crystal & space group & case & theory & energy relative to the unstrained cell [meV/atom] & mean in-plane stress, positive in tension [GPa] \\
\hline
K2TlCl3 & #71 & biaxial ε∥ = +0.5%, (100) plane & DFT (PBEsol) & 0.162 & 0.166 \\